First-principles data

Task: estimate the LAK with a full core hole on r2SCAN geometries result for an O atom (neighbours In at 2.12 Å (which has 4 O), Ga at 2.12 Å (6 O), In at 2.13 Å (6 O), In at 2.42 Å (6 O); 2.21 Å from the defect) at an O vacancy (charge +2; the missing O was bonded to 3 In and 1 Ga; nearest metals In at 2.1 Å, Ga at 2.3 Å, In at 2.5 Å, In at 3.0 Å and Ga at 3.3 Å) in InGaZnO4 (amorphous) (broadened by 1 eV, energy scale aligned to the experimental peak of ZnO) (remark: such values missed their lab check; a learned potential made the glass; includes a lasting rearrangement of the glass).
Answer: O K-edge XANES onset energy at σ = 0.25 Mb 531.28 eV, O K-edge absorption centroid position in the 528–548 eV window 538.35 eV, 1st peak energy in O K-XANES (of 2 peaks) 534.7 eV and energy of the 2nd of 2 maxima in the oxygen K-edge X-ray absorption spectrum 546.9 eV